Cs3As5O9 (P31m), holes | HSE06+SOC | Seebeck coefficient at 300 K (doping 1e+18 per cm³) 711 μV/K | Seebeck coefficient at 300 K (doping 1e+19 per cm³) 513 μV/K | Seebeck coefficient at 300 K (doping 1e+20 per cm³) 316 μV/K | Seebeck coefficient at 300 K (doping 1e+21 per cm³) 128 μV/K
Sr₃(BO₃)₂ (#167), holes in the valence band | HSE06+SOC | Seebeck coefficient at 300 K (doping 1e+18 per cm³) 706 μV/K | Seebeck coefficient at 300 K (doping 1e+19 per cm³) 508 μV/K | Seebeck coefficient at 300 K (doping 1e+20 per cm³) 312 μV/K | Seebeck coefficient at 300 K (doping 1e+21 per cm³) 130 μV/K
Mg₃Sn₂O₇ (#36), holes in the valence band | HSE06+SOC (remark: The holes are so heavy that they may hop rather than move in bands, which the calculation assumes) | Seebeck coefficient at 300 K (doping 1e+18 per cm³) 798 μV/K | Seebeck coefficient at 300 K (doping 1e+19 per cm³) 600 μV/K | Seebeck coefficient at 300 K (doping 1e+20 per cm³) 402 μV/K | Seebeck coefficient at 300 K (doping 1e+21 per cm³) 205 μV/K
Al₂SiTe (#122), holes in the valence band | HSE06+SOC | Seebeck coefficient at 300 K (doping 1e+18 per cm³) 432 μV/K | Seebeck coefficient at 300 K (doping 1e+19 per cm³) 256 μV/K | Seebeck coefficient at 300 K (doping 1e+20 per cm³) 130 μV/K | Seebeck coefficient at 300 K (doping 1e+21 per cm³) 47 μV/K
LaTa₃O₉ (#62), holes in the valence band | r²SCAN+SOC | Seebeck coefficient at 300 K (doping 1e+18 per cm³) 604 μV/K | Seebeck coefficient at 300 K (doping 1e+19 per cm³) 407 μV/K | Seebeck coefficient at 300 K (doping 1e+20 per cm³) 222 μV/K | Seebeck coefficient at 300 K (doping 1e+21 per cm³) 91 μV/K
BaCu₂Se₂ (#139), holes in the valence band | HSE06+SOC | Seebeck coefficient at 300 K (doping 1e+18 per cm³) 426 μV/K | Seebeck coefficient at 300 K (doping 1e+19 per cm³) 238 μV/K | Seebeck coefficient at 300 K (doping 1e+20 per cm³) 104 μV/K | Seebeck coefficient at 300 K (doping 1e+21 per cm³) 65 μV/K
SrWO₄ (#125), holes in the valence band | HSE06+SOC | Seebeck coefficient at 300 K (doping 1e+18 per cm³) 796 μV/K | Seebeck coefficient at 300 K (doping 1e+19 per cm³) 597 μV/K | Seebeck coefficient at 300 K (doping 1e+20 per cm³) 400 μV/K | Seebeck coefficient at 300 K (doping 1e+21 per cm³) 208 μV/K
YBiSn₂O₇ (#74), free carriers (electrons) | HSE06+SOC | Seebeck coefficient at 300 K (doping 1e+18 per cm³) -434 μV/K | Seebeck coefficient at 300 K (doping 1e+19 per cm³) -241 μV/K | Seebeck coefficient at 300 K (doping 1e+20 per cm³) -88 μV/K | Seebeck coefficient at 300 K (doping 1e+21 per cm³) -42 μV/K
CaGa₂As₂ (#166), free carriers (electrons) | r²SCAN+SOC (remark: The undoped crystal's own electrons and holes change the coefficient by 10 μV/K or more up to 10¹⁸ per cm³ at 300 K, up to 10¹⁹ at 600 K and up to 10¹⁹ at 900 K, and the second set's often at heavier doping and lower temperature too. Those values hang on the gap, and on giving electrons and holes the same relaxation time. r2SCAN usually makes a gap too narrow. HSE06 gives these bands a gap of 0.38 eV) | Seebeck coefficient at 300 K (doping 1e+18 per cm³) -371 μV/K | Seebeck coefficient at 300 K (doping 1e+19 per cm³) -218 μV/K | Seebeck coefficient at 300 K (doping 1e+20 per cm³) -77 μV/K | Seebeck coefficient at 300 K (doping 1e+21 per cm³) -41 μV/K
Ba₅B₄O₁₀F₂ (#15), free carriers (electrons) | HSE06+SOC | Seebeck coefficient at 300 K (doping 1e+18 per cm³) -436 μV/K | Seebeck coefficient at 300 K (doping 1e+19 per cm³) -245 μV/K | Seebeck coefficient at 300 K (doping 1e+20 per cm³) -107 μV/K | Seebeck coefficient at 300 K (doping 1e+21 per cm³) -26 μV/K
ZnAlPS (R3m), electrons | HSE06+SOC | Seebeck coefficient at 300 K (doping 1e+18 per cm³) -468 μV/K | Seebeck coefficient at 300 K (doping 1e+19 per cm³) -274 μV/K | Seebeck coefficient at 300 K (doping 1e+20 per cm³) -109 μV/K | Seebeck coefficient at 300 K (doping 1e+21 per cm³) -31 μV/K
Ti(AsO₄)F (#15), free carriers (electrons) | r²SCAN+SOC | Seebeck coefficient at 300 K (doping 1e+18 per cm³) -687 μV/K | Seebeck coefficient at 300 K (doping 1e+19 per cm³) -489 μV/K | Seebeck coefficient at 300 K (doping 1e+20 per cm³) -296 μV/K | Seebeck coefficient at 300 K (doping 1e+21 per cm³) -124 μV/K
Sr3P6O6N8 (P-3), holes | HSE06+SOC | Seebeck coefficient at 300 K (doping 1e+18 per cm³) 608 μV/K | Seebeck coefficient at 300 K (doping 1e+19 per cm³) 409 μV/K | Seebeck coefficient at 300 K (doping 1e+20 per cm³) 212 μV/K | Seebeck coefficient at 300 K (doping 1e+21 per cm³) 44 μV/K
SrTi(BO₃)₂ (#148), free carriers (electrons) | HSE06+SOC | Seebeck coefficient at 300 K (doping 1e+18 per cm³) -686 μV/K | Seebeck coefficient at 300 K (doping 1e+19 per cm³) -488 μV/K | Seebeck coefficient at 300 K (doping 1e+20 per cm³) -291 μV/K | Seebeck coefficient at 300 K (doping 1e+21 per cm³) -115 μV/K
KGeON (#29), holes in the valence band | r²SCAN+SOC | Seebeck coefficient at 300 K (doping 1e+18 per cm³) 663 μV/K | Seebeck coefficient at 300 K (doping 1e+19 per cm³) 465 μV/K | Seebeck coefficient at 300 K (doping 1e+20 per cm³) 272 μV/K | Seebeck coefficient at 300 K (doping 1e+21 per cm³) 111 μV/K
1T-TiS₂, free carriers (electrons) | r²SCAN+SOC (remark: The undoped crystal's own electrons and holes change the coefficient by 10 μV/K or more up to 10¹⁹ per cm³ at 300 K, up to 10²⁰ at 600 K and up to 10²¹ at 900 K, and the second set's often at heavier doping and lower temperature too. Those values, of which some even have their sign reversed, hang on the gap, and on giving electrons and holes the same relaxation time. r2SCAN usually makes a gap too narrow. HSE06 gives these bands a gap of 0.57 eV) | Seebeck coefficient at 300 K (doping 1e+18 per cm³) 46 μV/K | Seebeck coefficient at 300 K (doping 1e+19 per cm³) -244 μV/K | Seebeck coefficient at 300 K (doping 1e+20 per cm³) -194 μV/K | Seebeck coefficient at 300 K (doping 1e+21 per cm³) -69 μV/K
olivine-type Ca₂SiS₄, holes in the valence band | r²SCAN+SOC | Seebeck coefficient at 300 K (doping 1e+18 per cm³) 609 μV/K | Seebeck coefficient at 300 K (doping 1e+19 per cm³) 410 μV/K | Seebeck coefficient at 300 K (doping 1e+20 per cm³) 214 μV/K | Seebeck coefficient at 300 K (doping 1e+21 per cm³) 50 μV/K
BaNbO3 (P63/mmc), electrons | HSE06+SOC | Seebeck coefficient at 300 K (doping 1e+18 per cm³) -530 μV/K | Seebeck coefficient at 300 K (doping 1e+19 per cm³) -336 μV/K | Seebeck coefficient at 300 K (doping 1e+20 per cm³) -171 μV/K | Seebeck coefficient at 300 K (doping 1e+21 per cm³) -50 μV/K
In₃VO₇ (#63), holes in the valence band | HSE06+SOC | Seebeck coefficient at 300 K (doping 1e+18 per cm³) 615 μV/K | Seebeck coefficient at 300 K (doping 1e+19 per cm³) 419 μV/K | Seebeck coefficient at 300 K (doping 1e+20 per cm³) 239 μV/K | Seebeck coefficient at 300 K (doping 1e+21 per cm³) 126 μV/K
Mg₂Si (#225), free carriers (electrons) | r²SCAN+SOC (remark: The undoped crystal's own electrons and holes change the coefficient by 10 μV/K or more up to 10¹⁹ per cm³ at 600 K and up to 10¹⁹ at 900 K, and the second set's often at heavier doping and lower temperature too. Those values hang on the gap, and on giving electrons and holes the same relaxation time. r2SCAN usually makes a gap too narrow. HSE06 gives these bands a gap of 0.55 eV) | Seebeck coefficient at 300 K (doping 1e+18 per cm³) -430 μV/K | Seebeck coefficient at 300 K (doping 1e+19 per cm³) -240 μV/K | Seebeck coefficient at 300 K (doping 1e+20 per cm³) -94 μV/K | Seebeck coefficient at 300 K (doping 1e+21 per cm³) -42 μV/K
ScHCl (R-3m), electrons | HSE06+SOC | Seebeck coefficient at 300 K (doping 1e+18 per cm³) -30 μV/K | Seebeck coefficient at 300 K (doping 1e+19 per cm³) -30 μV/K | Seebeck coefficient at 300 K (doping 1e+20 per cm³) -32 μV/K | Seebeck coefficient at 300 K (doping 1e+21 per cm³) -32 μV/K
Cs₂CeCl₆ (#164), holes in the valence band | HSE06+SOC | Seebeck coefficient at 300 K (doping 1e+18 per cm³) 733 μV/K | Seebeck coefficient at 300 K (doping 1e+19 per cm³) 535 μV/K | Seebeck coefficient at 300 K (doping 1e+20 per cm³) 338 μV/K | Seebeck coefficient at 300 K (doping 1e+21 per cm³) 150 μV/K
Hf₃TiO₈ (#2), holes in the valence band | HSE06+SOC | Seebeck coefficient at 300 K (doping 1e+18 per cm³) 685 μV/K | Seebeck coefficient at 300 K (doping 1e+19 per cm³) 487 μV/K | Seebeck coefficient at 300 K (doping 1e+20 per cm³) 291 μV/K | Seebeck coefficient at 300 K (doping 1e+21 per cm³) 108 μV/K
GaNbO₄ (#82), free carriers (electrons) | r²SCAN+SOC | Seebeck coefficient at 300 K (doping 1e+18 per cm³) -620 μV/K | Seebeck coefficient at 300 K (doping 1e+19 per cm³) -423 μV/K | Seebeck coefficient at 300 K (doping 1e+20 per cm³) -234 μV/K | Seebeck coefficient at 300 K (doping 1e+21 per cm³) -100 μV/K
Ga₃O₃(PO₄) (#160), holes in the valence band | HSE06+SOC | Seebeck coefficient at 300 K (doping 1e+18 per cm³) 750 μV/K | Seebeck coefficient at 300 K (doping 1e+19 per cm³) 552 μV/K | Seebeck coefficient at 300 K (doping 1e+20 per cm³) 354 μV/K | Seebeck coefficient at 300 K (doping 1e+21 per cm³) 164 μV/K
Sm₄O₄Se₃ (#38), free carriers (electrons) | r²SCAN+SOC | Seebeck coefficient at 300 K (doping 1e+18 per cm³) -471 μV/K | Seebeck coefficient at 300 K (doping 1e+19 per cm³) -280 μV/K | Seebeck coefficient at 300 K (doping 1e+20 per cm³) -128 μV/K | Seebeck coefficient at 300 K (doping 1e+21 per cm³) -34 μV/K
CaAg₂GeSe₄ (#23), free carriers (electrons) | r²SCAN+SOC (remark: The undoped crystal's own electrons and holes change the coefficient by 10 μV/K or more up to 10¹⁸ per cm³ at 300 K, up to 10¹⁹ at 600 K and up to 10²⁰ at 900 K, and the second set's often at heavier doping and lower temperature too. Those values hang on the gap, and on giving electrons and holes the same relaxation time. r2SCAN usually makes a gap too narrow. HSE06 gives these bands a gap of 0.63 eV) | Seebeck coefficient at 300 K (doping 1e+18 per cm³) -383 μV/K | Seebeck coefficient at 300 K (doping 1e+19 per cm³) -225 μV/K | Seebeck coefficient at 300 K (doping 1e+20 per cm³) -78 μV/K | Seebeck coefficient at 300 K (doping 1e+21 per cm³) -44 μV/K
Be(OH)2 (P212121), holes | HSE06+SOC | Seebeck coefficient at 300 K (doping 1e+18 per cm³) 646 μV/K | Seebeck coefficient at 300 K (doping 1e+19 per cm³) 450 μV/K | Seebeck coefficient at 300 K (doping 1e+20 per cm³) 268 μV/K | Seebeck coefficient at 300 K (doping 1e+21 per cm³) 146 μV/K
La₄NiO₈ (#65), holes in the valence band | r²SCAN+U+SOC (remark: The undoped crystal's own electrons and holes change the coefficient by 10 μV/K or more up to 10¹⁹ per cm³ at 900 K, and the second set's often at heavier doping and lower temperature too. Those values hang on the gap, and on giving electrons and holes the same relaxation time. HSE06 gives these bands a gap of 2.18 eV) | Seebeck coefficient at 300 K (doping 1e+18 per cm³) 742 μV/K | Seebeck coefficient at 300 K (doping 1e+19 per cm³) 544 μV/K | Seebeck coefficient at 300 K (doping 1e+20 per cm³) 346 μV/K | Seebeck coefficient at 300 K (doping 1e+21 per cm³) 151 μV/K
Ba₂SrUO₆ (#14), free carriers (electrons) | HSE06+SOC (remark: The electrons are so heavy that they may hop rather than move in bands, which the calculation assumes) | Seebeck coefficient at 300 K (doping 1e+18 per cm³) -788 μV/K | Seebeck coefficient at 300 K (doping 1e+19 per cm³) -589 μV/K | Seebeck coefficient at 300 K (doping 1e+20 per cm³) -391 μV/K | Seebeck coefficient at 300 K (doping 1e+21 per cm³) -189 μV/K
NaSi₃BO₈ (#2), free carriers (electrons) | HSE06+SOC | Seebeck coefficient at 300 K (doping 1e+18 per cm³) -406 μV/K | Seebeck coefficient at 300 K (doping 1e+19 per cm³) -215 μV/K | Seebeck coefficient at 300 K (doping 1e+20 per cm³) -70 μV/K
stillwellite-type SrBAsO₅, holes in the valence band | HSE06+SOC | Seebeck coefficient at 300 K (doping 1e+18 per cm³) 691 μV/K | Seebeck coefficient at 300 K (doping 1e+19 per cm³) 492 μV/K | Seebeck coefficient at 300 K (doping 1e+20 per cm³) 294 μV/K | Seebeck coefficient at 300 K (doping 1e+21 per cm³) 87 μV/K